Compound, System, Theory, Remark, Result
amorphous SiO2 with 4.1 Si-CH3 per nm², "etch step (*O)2Si(CH3)2 + HF(g) + H2O(g) → (*O)SiF(CH3)2 + *OH + H2O(g) (HF breaking the Si-O back bond, with H2O as the proton's relay), at the Si that starts bonded to O at 1.64, O at 1.65, C at 1.84 and C at 1.85 Å, whose 1.65 Å bond breaks, 1.45 nm² cell", HSE06-D3(BJ)//r2SCAN+rVV10 with a ωB97M-V cluster correction, not checked against measurements; a better way to the gas may need less; may include the release of crowding strain; one patch of a glass that a learned potential made; one site of one small amorphous model, energy required to desorb the volatile reaction product 0.19 eV
amorphous InGaZnO4 of low density (5.53 g/cm³), "O atom (bonded to 1 In and 2 Ga; 2.72 Å from the defect) at an O vacancy holding one H (charge -1; as H on metal; the missing O was bonded to 2 In, 1 Ga and 1 Zn; nearest metals Zn at 1.9 Å, Ga at 2.0 Å, In at 2.6 Å, In at 2.8 Å and Ga at 3.2 Å)", LAK on r2SCAN geometries, "such values missed their lab check; a learned potential made the glass; metals trap two of the electrons, and in HSE06 such forms are almost never as stable as charge +1", oxygen-17 quadrupolar coupling C_Q 4.99 MHz